crystal & symmetry & functional & result \\
\hline
KEuSiSe4 & P21/m & r²SCAN+rVV10 & mean Bader effective charge QB of K 0.83 e; mean Bader effective charge QB of Eu 1.63 e; mean Bader effective charge QB of Si 2.22 e; mean Bader effective charge QB of Se -1.17 e \\
Cs4Mg3F10 & Cmce & r²SCAN & mean Bader effective charge QB of Cs 0.92 e; mean Bader effective charge QB of Mg 1.78 e; mean Bader effective charge QB of F -0.90 e \\
ScPSe2S2 & P-1 & r²SCAN+rVV10 & mean Bader effective charge QB of Sc 1.83 e; mean Bader effective charge QB of P 0.98 e; mean Bader effective charge QB of Se -0.53 e; mean Bader effective charge QB of S -0.88 e \\
Mg5In6Al & Immm & r²SCAN & mean Bader effective charge QB of Mg 1.44 e; mean Bader effective charge QB of In -1.16 e; mean Bader effective charge QB of Al -0.22 e \\
Sn5Te7 & C2/m & r²SCAN+rVV10 & mean Bader effective charge QB of Sn 0.75 e; mean Bader effective charge QB of Te -0.54 e \\
V6FeSi & Pm-3 & r²SCAN & mean Bader effective charge QB of V 0.48 e; mean Bader effective charge QB of Fe -1.40 e; mean Bader effective charge QB of Si -1.49 e \\
Ba7Mn(BO3)6 & R-3 & r²SCAN+U & mean Bader effective charge QB of Ba 1.63 e; mean Bader effective charge QB of Mn 2.06 e; mean Bader effective charge QB of B 2.39 e; mean Bader effective charge QB of O -1.54 e \\
FrGdCdSe3 & Cmcm & r²SCAN+rVV10 & mean Bader effective charge QB of Fr 0.82 e; mean Bader effective charge QB of Gd 1.87 e; mean Bader effective charge QB of Cd 0.66 e; mean Bader effective charge QB of Se -1.11 e \\
CuS3O9 & Cc & r²SCAN & mean Bader effective charge QB of Cu 1.38 e; mean Bader effective charge QB of S 3.50 e; mean Bader effective charge QB of O -1.32 e \\
Cs2PaNp3O12 & P-1 & r²SCAN+U & mean Bader effective charge QB of Cs 0.93 e; mean Bader effective charge QB of Pa 2.99 e; mean Bader effective charge QB of Np 2.83 e; mean Bader effective charge QB of O -1.11 e \\
Mg2RhAg & P4/mmm & r²SCAN & mean Bader effective charge QB of Mg 1.57 e; mean Bader effective charge QB of Rh -1.89 e; mean Bader effective charge QB of Ag -1.26 e \\
Ca3Pt2Zn2P4 & P-3m1 & r²SCAN & mean Bader effective charge QB of Ca 1.46 e; mean Bader effective charge QB of Pt -0.93 e; mean Bader effective charge QB of Zn 0.63 e; mean Bader effective charge QB of P -0.95 e \\
ScHfNi4 & F-43m & r²SCAN & mean Bader effective charge QB of Sc 1.50 e; mean Bader effective charge QB of Hf 1.43 e; mean Bader effective charge QB of Ni -0.73 e \\
LaMnZn11 & C2/m & r²SCAN & mean Bader effective charge QB of La 1.38 e; mean Bader effective charge QB of Mn 0.31 e; mean Bader effective charge QB of Zn -0.15 e \\
CaSc2In2 & P4/mbm & r²SCAN & mean Bader effective charge QB of Ca 1.25 e; mean Bader effective charge QB of Sc 1.23 e; mean Bader effective charge QB of In -1.86 e \\
Ba7Au5 & C2/m & r²SCAN & mean Bader effective charge QB of Ba 1.12 e; mean Bader effective charge QB of Au -1.56 e \\
Y2MgZn3Ga4 & P-4m2 & r²SCAN & mean Bader effective charge QB of Y 1.65 e; mean Bader effective charge QB of Mg 1.53 e; mean Bader effective charge QB of Zn -0.48 e; mean Bader effective charge QB of Ga -0.84 e \\
La6PtSe2S3 & C2/m & r²SCAN+rVV10 & mean Bader effective charge QB of La 1.58 e; mean Bader effective charge QB of Pt -1.92 e; mean Bader effective charge QB of Se -1.47 e; mean Bader effective charge QB of S -1.54 e \\
Fr2ZrAg2Po4 & C222 & r²SCAN+rVV10 & mean Bader effective charge QB of Fr 0.75 e; mean Bader effective charge QB of Zr 1.59 e; mean Bader effective charge QB of Ag -0.04 e; mean Bader effective charge QB of Po -0.75 e \\
FeZr2S4 & Cm & r²SCAN & mean Bader effective charge QB of Fe 0.71 e; mean Bader effective charge QB of Zr 2.00 e; mean Bader effective charge QB of S -1.18 e \\
Sr3Pt8Au & R3m & r²SCAN & mean Bader effective charge QB of Sr 1.40 e; mean Bader effective charge QB of Pt -0.50 e; mean Bader effective charge QB of Au -0.19 e \\
ScCuGa5 & P4/mmm & r²SCAN & mean Bader effective charge QB of Sc 1.43 e; mean Bader effective charge QB of Cu -0.37 e; mean Bader effective charge QB of Ga -0.21 e \\
LaMgGa3 & I-4m2 & r²SCAN & mean Bader effective charge QB of La 1.38 e; mean Bader effective charge QB of Mg 1.50 e; mean Bader effective charge QB of Ga -0.96 e \\
Ba6P2I3Cl & C2/m & r²SCAN+rVV10 & mean Bader effective charge QB of Ba 1.27 e; mean Bader effective charge QB of P -2.00 e; mean Bader effective charge QB of I -0.90 e; mean Bader effective charge QB of Cl -0.93 e \\
Fe2AsI8 & Cm & r²SCAN+U+rVV10 & mean Bader effective charge QB of Fe 1.07 e; mean Bader effective charge QB of As 0.64 e; mean Bader effective charge QB of I -0.35 e \\
Ba2CuAu6Sn & C2/m & r²SCAN & mean Bader effective charge QB of Ba 1.43 e; mean Bader effective charge QB of Cu 0.25 e; mean Bader effective charge QB of Au -0.62 e; mean Bader effective charge QB of Sn 0.60 e \\
BaAuSb2 & Cmcm & r²SCAN+rVV10 & mean Bader effective charge QB of Ba 1.33 e; mean Bader effective charge QB of Au -0.76 e; mean Bader effective charge QB of Sb -0.28 e \\
La4Ni2Pd & Cc & r²SCAN & mean Bader effective charge QB of La 1.09 e; mean Bader effective charge QB of Ni -1.42 e; mean Bader effective charge QB of Pd -1.51 e \\
MgSn(SO4)2 & C2/m & r²SCAN & mean Bader effective charge QB of Mg 1.79 e; mean Bader effective charge QB of Sn 1.63 e; mean Bader effective charge QB of S 4.10 e; mean Bader effective charge QB of O -1.45 e \\
LiMnGe2O6 & C2/c & r²SCAN+U & mean Bader effective charge QB of Li 0.92 e; mean Bader effective charge QB of Mn 1.89 e; mean Bader effective charge QB of Ge 2.51 e; mean Bader effective charge QB of O -1.30 e \\
C15H16N2O5 & P2_1 & r²SCAN+rVV10 & mean Bader effective charge QB of C 0.17 e; mean Bader effective charge QB of H 0.19 e; mean Bader effective charge QB of O -0.96 e; mean Bader effective charge QB of N -0.42 e \\
La6Ir2O & P2_1/c & r²SCAN & mean Bader effective charge QB of La 1.00 e; mean Bader effective charge QB of Ir -2.29 e; mean Bader effective charge QB of O -1.44 e \\